gas-phase reaction Si(NHMe)(OMe)3 → SiH(OMe)3 + HN=CH2 by r²SCAN-D4//PBE0-D3(BJ) (remark: not checked against measurements) => reaction enthalpy ΔH$_{r}$ at T = 298 K 186.8 kJ mol⁻¹
gas-phase reaction Al(iPr-amd)Cl2 → Al(iPr-amd)Cl + Cl, iPr-amd: N,N'-diisopropylacetamidinate by r²SCAN+rVV10//PBE0-D3(BJ) (remark: not checked against measurements) => reaction enthalpy Δ$_{r}$H at T = 298 K 513.1 kJ mol⁻¹
gas-phase reaction TaBr4 → TaBr3 + Br by PBE0-D3(BJ) (remark: not checked against measurements; a ground state's spin is unsure) => reaction enthalpy Δ$_{r}$H at T = 298 K 368.9 kJ mol⁻¹, entropy change on reaction at a temperature of 298 K and a pressure of 1 bar 148 J/(mol K)
the gas-phase oxygen transfer Ir(EtCp) + N2O → IrO(EtCp) + N2 by CCSD(T)//ωB97X-D3(BJ) (remark: the same calculation in ωB97M-V missed its lab check on transition metals' reaction enthalpies; strong spin-orbit coupling is left out) => enthalpy change of the reaction at 298 K -535.3 kJ mol⁻¹
gas-phase reaction Co(tmeda)Cl2 → Co(tmeda)Cl + Cl, tmeda: tetramethylethylenediamine by r²SCAN+rVV10//PBE0-D3(BJ) (remark: not checked against measurements) => reaction enthalpy Δ$_{r}$H at T = 298 K 411.7 kJ mol⁻¹
gas-phase reaction NbI5 → NbI4 + I by PBE0-D3(BJ) (remark: not checked against measurements) => reaction enthalpy Δ$_{r}$H at T = 298 K 133.0 kJ mol⁻¹, entropy change on reaction at a temperature of 298 K and a pressure of 1 bar 141 J/(mol K)
bimolecular gas-phase addition step SiH$_{4}$ + MoO$_{2}$Cl$_{2}$ → MoO(SiH$_{3}$)(OH)Cl$_{2}$ by r²SCAN-D4//ωB97X-D3(BJ) (remark: not checked against measurements) => enthalpy change of the reaction at 298 K 55.3 kJ mol⁻¹
gas-phase reaction Ti(N(CH3)2)2Cl2 → Ti(CH3NCH2)Cl2 + HN(CH3)2 by RPBE//PBE0-D3(BJ) (remark: not checked against measurements) => reaction enthalpy Δ$_{r}$H at T = 298 K 172.2 kJ mol⁻¹